SrPd2As2 (#139), (1 0 0) facet, 4.4 Å film / DFT (PBE) / surface energy 0.65 J/m2
KY2CuS4 (Cmcm), As substituting for S (next to 4 Y), 1 in 16 / DFT (PBEsol) / substitution energy 2.82 eV